Formula  Case  Method  Remark  Integrated IR absorption intensity per cell, summed over both in-plane polarisations [km/mol]
α-cristobalite SiO2(101) with 4.9 single silanols per nm²  band of the O-H stretch of hydrogen-bonded OH bonded to Si (the lower in wavenumber of 2 such; one mode per cell) at the reacting site after the step Hf-O-H* + GaMe3 → Hf-O-GaMe2* + CH4 (earlier: HfCl4 binds at O-H and loses Cl as HCl, then H2O replaces the grafted group's Cl with OH, releasing HCl (three times)), 1.6 nm² cell  PBEsol  not checked against measurements; the product may have lower forms; rough, from few k-points  2300